1. amorphous SiO2 with 4.1 OH per nm², reaction O-H* + Ru(acac)2(CO)2 → O-Ru(acac)(CO)2* + Hacac (Ru(acac)2(CO)2 = bis(acetylacetonato)dicarbonylruthenium) at a full inhibitor layer of bis(dimethylamino)dimethylsilane (bound by SiMe2(NMe2)2 + H* → SiC4H12N* + C2H7N; 2.1 per nm²), 1.45 nm² cell: r2SCAN+rVV10 (remark: a structure isn't fully relaxed; one patch of a glass that a learned potential made; the slab has a lower form) reacting H-O distance at the transition state (shorter of two) 1.19 Å, longer active H-O distance in the transition state 1.25 Å, transition-state Ru···O separation, minimum of 3 reacting pairs 2.11 Å, reacting Ru-O distance at the transition state, longest of 3 3.49 Å